DFT results

Crystal; Symmetry; Case; Functional; WF [eV]
CrS; P6₃/mmc; (112̄0) face; DFT (r2SCAN); 4.63
CaNiIn2; Cmcm; (170) surface, no spin; DFT (r2SCAN); 3.27